Na2SO4 [I-42m] by DFT-PBEsol -> frequency of the lowest Γ-point optical mode (negative values denote imaginary frequencies) 82.34 1/cm, relative permittivity εr (electronic contribution, averaged over directions) 1.983, static refractive index n(0) averaged over directions 1.408, double refraction (ne − no) 0.003 [measured: Na2SO4 (Fddd): refractive index = 1.48 (at 589 nm); Na2SO4 (thenardite, Fddd): size of the birefringence = 0.013]
AgAu2Cu2 [C2/c] by EAM (force field) -> frequency of the lowest Γ-point optical mode (negative values denote imaginary frequencies) 45.90 1/cm
NiAu [P4/nmm], at 6 GPa by DFT-PBEsol -> frequency of the lowest Γ-point optical mode (negative values denote imaginary frequencies) 87.24 1/cm
SnIrTe4 [C2/m], +1.5% uniaxial strain along [001] by PET-OMAD-S (machine-learned potential) -> frequency of the lowest Γ-point optical mode (negative values denote imaginary frequencies) 51.42 1/cm
AuSbAs [P3m1] by rev-vdW-DF2 -> frequency of the lowest Γ-point optical mode (negative values denote imaginary frequencies) 58.79 1/cm
Al2InIr3 [P4/mmm] by PET-OMat-S (machine-learned potential) -> frequency of the lowest Γ-point optical mode (negative values denote imaginary frequencies) 59.48 1/cm
FeV3Nb2 [R-3m], -1.5% biaxial strain in the (0001) plane by SevenNet-l3i5 (machine-learned potential) -> frequency of the lowest Γ-point optical mode (negative values denote imaginary frequencies) 108.9 1/cm
Zr4Si2CN [P-3m1] by DFT-PBEsol -> frequency of the lowest Γ-point optical mode (negative values denote imaginary frequencies) 87.09 1/cm
Pd3S2 [R32] by DFT-r2SCAN -> frequency of the lowest Γ-point optical mode (negative values denote imaginary frequencies) 114.5 1/cm
Ti2GeO [R3m] by DFT-r2SCAN -> frequency of the lowest Γ-point optical mode (negative values denote imaginary frequencies) 103.6 1/cm
PbCdRhIr [F-43m], on the lattice of IrRhCdGa by DFT-HSE06 -> frequency of the lowest Γ-point optical mode (negative values denote imaginary frequencies) 156.2 1/cm
Mg2C3 [C2/m] by DFT-HSE06 -> frequency of the lowest Γ-point optical mode (negative values denote imaginary frequencies) 234.3 1/cm
AuBO2 [I-42d] by DFT-PBEsol -> frequency of the lowest Γ-point optical mode (negative values denote imaginary frequencies) 76.60 1/cm
α-GeTe [R3m], -2.4% biaxial strain in the (10-10) plane by DFT-r2SCAN -> frequency of the lowest Γ-point optical mode (negative values denote imaginary frequencies) 74.81 1/cm, average κL at 300 K 3.187 W/m-K, κl,avg (300 K, no isotope scattering) 3.271 W/m-K [measured: unstrained GeTe (R3m): thermal conductivity = 7 W/(m K) (300 K)]
SnCu2Br6 [R-3] by PET-MAD-S 1.6+D3(BJ) (machine-learned potential) -> frequency of the lowest Γ-point optical mode (negative values denote imaginary frequencies) 41.54 1/cm
hexagonal MnCoGe [P63/mmc], +1.6% biaxial strain in the (10-10) plane by DFT-PBEsol -> frequency of the lowest Γ-point optical mode (negative values denote imaginary frequencies) 100.8 1/cm
GaAuTe2 [I-42d], +3.6% uniaxial strain along [110] by MACE-MPA-0 (machine-learned potential) -> frequency of the lowest Γ-point optical mode (negative values denote imaginary frequencies) 22.61 1/cm
Zn3MgSe4 [Pm] by MACE-MPA-0 (machine-learned potential) -> frequency of the lowest Γ-point optical mode (negative values denote imaginary frequencies) 49.55 1/cm
EuMnCoP2 [I-4m2] by DFT-r2SCAN (remark: doubtful: it relaxed to a cell whose proportions differ from the given one's by over 8%) -> frequency of the lowest Γ-point optical mode (negative values denote imaginary frequencies) 89.40 1/cm
Cd2Sn2P3Sb [C2], +3% biaxial strain in the (010) plane by PET-OMat-S (machine-learned potential) -> frequency of the lowest Γ-point optical mode (negative values denote imaginary frequencies) 47.64 1/cm
CoPt2Pd2 [I4mm] by EAM (force field) -> frequency of the lowest Γ-point optical mode (negative values denote imaginary frequencies) 68.95 1/cm
zincblende AlAs [F-43m], +1.5% shear strain between [001] and [110] by DFT-r2SCAN -> frequency of the lowest Γ-point optical mode (negative values denote imaginary frequencies) 355.5 1/cm, average κL at 300 K 100.8 W/m-K, κl,avg (300 K, no isotope scattering) 100.8 W/m-K [measured: unstrained AlAs (zincblende, F-43m): thermal conductivity = 91 W/(m K) (298 K)]
In4Se3S [Cm] by r2SCAN+D3(BJ) -> frequency of the lowest Γ-point optical mode (negative values denote imaginary frequencies) 41.95 1/cm
Cd4MgSeTe4 [Imm2] by PET-OMat-S (machine-learned potential) -> frequency of the lowest Γ-point optical mode (negative values denote imaginary frequencies) 28.85 1/cm, average κL at 300 K 3.690 W/m-K, κl,avg (300 K, no isotope scattering) 3.735 W/m-K